crystal, space group, method, result
C40H24N2Ni2O10, #2, r²SCAN+rVV10, calculated bandgap energy 2.08 eV
V2Rh3In, #123, DFT-r2SCAN, "optical dielectric constant (real part, 633 nm) 1.6; absorptive part ε2 of the complex permittivity for 633 nm light 31"
Cs2SrTiCl6, #225, r²SCAN+U+rVV10, E_f -2.37 eV per atom
KSr3Cu4Cl12, #155, r²SCAN+U+rVV10, Vzz(K) -0.10 ×10²¹ V/m²; EFG asymmetry parameter η at the K site 0.00; magnitude of CQ(K) 0.152 MHz; K NQR frequency ν_NQR (highest line) 0.076 MHz; Vzz(Sr) 2.05 ×10²¹ V/m²; EFG asymmetry parameter η at the Sr site 0.93
MnPtZnGa, #119, DFT-r2SCAN, "optical dielectric constant (real part, 633 nm) 11; absorptive part ε2 of the complex permittivity for 633 nm light 24"
ScNi8, #139, DFT-r2SCAN, average interband ε₂ between 800 and 2500 nm 48
Ca3Au7Si2, #10, DFT-r2SCAN, unscreened Drude plasma frequency ħω_p 4.35 eV; minimum unscreened plasma energy over polarizations 3.51 eV; lowest volume plasmon energy Ep 10.68 eV; plasmonic quality factor −ε1/ε2 at 633 nm 0.27; fraction of incident sunlight absorbed by an opaque specimen 41 %; T_vis of a 10 nm film 29 %
Pd8Al2Si, #12, DFT-r2SCAN, mean Bader basin volume V_Bader of Pd 17.6 Å^3; mean Bader basin volume V_Bader of Al 5.9 Å^3; mean Bader basin volume V_Bader of Si 9.9 Å^3
K3Ac3US8, #166, r²SCAN+rVV10, average partial charge on potassium by Bader partitioning 0.82 e; average partial charge on actinium by Bader partitioning 2.07 e; average partial charge on uranium by Bader partitioning 2.14 e; average partial charge on sulfur by Bader partitioning -1.35 e
Mn2Pd3Al, P2/m, DFT-r2SCAN, incompressibility 146 GPa
Hf2In4Ga, #127, DFT-r2SCAN, minimum hafnium–gallium bond distance d_min 2.86 Å; minimum indium–gallium bond distance d_min 3.01 Å
PaRuPt2, P4/mmm, DFT-r2SCAN, N_6d(EF) of Pa in states/(eV·Pa atom) 0.17; N_5f(EF) of Pa in states/(eV·Pa atom) 0.28; N_4d(EF) of Ru in states/(eV·Ru atom) 1.19; N_5d(EF) of Pt in states/(eV·Pt atom) 0.74